Calculated properties

DFT (r2SCAN) gives a titanium atom occupying a tantalum lattice site in ordered Ta0.5Nb0.5N [Cmc21] (1 in every 8 substituted) a lattice constant a of 5.738 Å, a lattice constant b of 5.883 Å, a lattice constant c of 5.097 Å, a mean distance from the doped site to its 6 nearest neighbours of 2.226 Å and a change in volume per atom of -0.576 %.
DFT (PBE) gives a germanium atom occupying a tin lattice site (4-fold site) in Sn5Ba [P6/mmm] (20% Ge doping) a density of states within about 0.4 eV of the Fermi level of 0.477 states/eV per atom.
DFT-LDA predicts that the (001) surface of Nb [Im-3m] (9.8 Å film) has a density of states within about 0.2 eV of the Fermi level of 1.019 states/eV per atom.
MACE-MPA-0 (machine-learned potential) gives a neutral nitrogen-site vacancy (site 2 of 2) in β-Ge3N4 [P63/m] (N-rich case, periodic cell with 28 atoms) a defect formation energy of 1.9 eV.
r²SCAN+rVV10 gives a (101)-oriented Co2BaAs2 surface [I4/mmm] (11.0 Å thick film) (remark: doubtful) a net moment of 0.1 μB per atom.
PBE+D3 gives a nitrogen atom occupying a sulfur lattice site (site 7 of 7) in ordered SnS1.75Se0.25 [Pm] (1 in every 14 substituted) a largest spin moment on one atom of 0.868 μB.
MACE-MPA-0 (machine-learned potential) gives Hg5AgScZr [Amm2] a transverse speed of sound in a polycrystal of 1.356 km/s and an elastic Debye temperature of 163.2 K.
hybrid DFT (HSE06) predicts that ordered Ga0.4Al0.6As0.4Sb0.2P0.4 [Cm] has a calculated band gap of 1.6 eV.
DFT (r2SCAN) gives a neutral Li interstitial in MgSnN2 [P-6m2] (32-atom cell) a density of states within about 0.4 eV of the Fermi level of 0.042 states/eV per atom.
DFT (r2SCAN) predicts that a (100)-oriented GaIn2As3 surface [I-4m2] (6.3 Å thick film) has an electron affinity of 4.6 eV.
optB86b-vdW predicts that P substituting for C in Na5C3N6 [Im-3m] (1 in 6) (remark: doubtful) has a density of states within about 0.4 eV of the Fermi level of 0.217 states/eV per atom.
DFT (PBEsol) gives a (001)-oriented film of CaSi (about 10 Å thick, with yttrium in place of the outermost calcium) a mean distance to the nearest neighbour of 2.728 Å, a height between the outermost atoms of 7.931 Å and a distance from a replaced site to the nearest atom of the rest of the film of 2.974 Å.
PBE0 predicts that a tantalum atom occupying a zirconium lattice site (site 2 of 2) in ordered Hf0.25Zr0.75O2 [Pmm2] (1 in every 6 substituted) has a calculated widest gap near the Fermi level of 4.144 eV, a calculated gap between filled and empty levels of 1.859 eV, a net spin moment of the cell of 1 μB and a largest spin moment on one atom of 0.380 μB.
AM05 predicts that ordered Ta0.25Nb0.75N [C2] has an energy of mixing from NbN and TaN in the I41md structure of -2.775 meV/atom.
DFT (r2SCAN) predicts that a neutral germanium-on-tin antisite (site 1 of 2) in ordered Sn0.75Ge0.25O2 [Cmmm] (48 atoms per supercell, pure elements as reference) has a defect formation energy of 0.6 eV.
DFT (r2SCAN) gives a (11-20)-oriented AlZnScO4 surface [R3m] (4.8 Å thick film) an electron affinity of 2.5 eV.